Simulation summary

Crystal & Symmetry & Functional & Net moment [μB per atom] \\
\hline
Ba2VOsO6 & P-3m1 & PBE+U & 0.08 \\